First-principles data

formula & symmetry & system & functional & result \\
\hline
ZnAl2O4 & Cmcm & - & HISS & minimum optical phonon frequency ω_min at the Γ point (imaginary modes negative) 68.42 cm^-1 \\
ordered LiBeP0.5As0.5 & #187 & - & DFT-PBEsol & minimum optical phonon frequency ω_min at the Γ point (imaginary modes negative) 97.78 cm^-1; ⟨ε∞⟩ 11.17; polarization-averaged long-wavelength refractive index 3.342 \\
Ga2Al2N3P & Cmm2 & - & DFT-r2SCAN & minimum optical phonon frequency ω_min at the Γ point (imaginary modes negative) 154.9 cm^-1; average κL at 300 K 46.27 W/m-K; average κL at 300 K (isotopically pure) 47.44 W/m-K \\
K2CoF2Br2 & C2/m & +2% biaxial strain in the (001) plane, other dimensions held & DFT-r2SCAN & minimum optical phonon frequency ω_min at the Γ point (imaginary modes negative) 62.22 cm^-1 \\
ScZr5 & #189 & - & DFT-PBEsol & minimum optical phonon frequency ω_min at the Γ point (imaginary modes negative) 90.39 cm^-1 \\
FeCo2AlC & #123 & (100)-plane biaxial strain: -1% & DFT-r2SCAN & minimum optical phonon frequency ω_min at the Γ point (imaginary modes negative) 119.9 cm^-1 \\
KCl2 & I4/mmm & - & PBEsol+D3(BJ) & minimum optical phonon frequency ω_min at the Γ point (imaginary modes negative) 33.12 cm^-1 \\
LaNiGe2Sn & #107 & keeping the LaPtGe2Sn lattice & DFT-HSE06 & minimum optical phonon frequency ω_min at the Γ point (imaginary modes negative) 76.59 cm^-1 \\